DFT results

Formula, Case, Theory, Remark, Result
clean Ta(110), "reaction Me* + H* → CH4 (ligand's removal by adsorbed hydrogen; following CH4 → Me* + H*), surface supercell of 1.23 nm²", r²SCAN+rVV10, not checked against measurements, activation barrier 2.08 eV; reverse barrier (from the adsorbed products) 0.48 eV
clean m-ZrO2(-111), "reaction TiCl4 → TiCl3* + Cl* (dissociative adsorption), simulation cell of area 1.33 nm²", RPBE//r²SCAN+rVV10, r2SCAN+rVV10 missed its lab check on barriers, activation barrier (from the adsorbed state) 0.47 eV; transition-state energy (relative to the separated reactants) -0.47 eV; reverse barrier 0.20 eV
(111)-oriented germanium in which every top surface atom carries one H atom, "etch step (*Ge)SiCl3 + HCl(g) → *GeH + SiCl4(g) (HCl breaking the last Si-Ge back bond), in-plane cell area of 1.25 nm²", RPBE//r²SCAN+rVV10, r2SCAN+rVV10 missed its lab check on barriers, "activation barrier (from the adsorbed state) 1.99 eV; transition-state energy (relative to the separated reactants) 2.08 eV; reverse barrier (from the adsorbed products) 2.70 eV; overall barrier (largest rise from any state to a later one, desorption included) 2.08 eV"
(101) surface of α-cristobalite SiO2 with 4.9 Q³ silanols per nm², "reaction O-AlMeCl* + H2 → O-AlHCl* + CH4 (co-reactant's ligand exchange; following O-H* + AlMe2Cl → O-AlMeCl* + CH4; the grafted Al is bonded to one O and one OH of the surface), simulation cell of area 1.63 nm²", r²SCAN+rVV10, this method missed its lab check on barriers, "activation barrier (from the adsorbed state) 1.81 eV; transition-state energy (relative to the separated reactants) 1.74 eV; reverse barrier (from the adsorbed products) 2.07 eV; overall barrier (largest rise from any state to a later one, desorption included) 1.81 eV"
hydroxylated α-Al2O3 (0001) with a bridging OH density of 15.3 nm⁻², "reaction O-WF5* + H2O → O-WF4(OH)* + HF (co-reactant's ligand exchange; following O-H* + WF6 → O-WF5* + HF; the grafted W is bonded to one O of the surface), simulation cell of area 1.37 nm²", rev-vdW-DF2//r²SCAN+rVV10, r2SCAN+rVV10 missed its lab check on barriers, activation barrier (from the adsorbed state) 0.93 eV; transition-state energy (relative to the separated reactants) 0.26 eV
otherwise H-terminated Ge(001)-(2×1), "reaction H* + Cl* → HCl(g) (recombinative desorption) at neighbouring atoms of two dimers in one row (Ge-H and Sn-Cl), surface supercell of 2.56 nm²", RPBE//r²SCAN+rVV10, r2SCAN+rVV10 missed its lab check on barriers; no saddle was found, activation barrier 1.45 eV
adsorbate-free GaN(10-10), "etch step *NH2 + *NH → *N + NH3(g) (NH3 forming from NH2 and a neighbouring NH; once the site has reacted with 3 HBr), in-plane cell area of 0.99 nm²", rev-vdW-DF2//r²SCAN+rVV10, not checked against measurements; the initial surface may have a lower form, activation barrier 3.02 eV; reverse barrier (from the adsorbed products) 0.59 eV
(100) silicon with a 2×1 dimer reconstruction and every dimer atom singly H-terminated, "etch step (*Si)2(*SiH)Si• + XeF2(g) → (*Si)2(*SiH)SiF + XeF(g) (the dangling bond taking F from XeF2), in-plane cell area of 1.18 nm²", r²SCAN+rVV10, this method missed its lab check on barriers; no saddle was found; semilocal DFT tends to lower or remove radicals' barriers, activation barrier (from the start of the path) 0.00 eV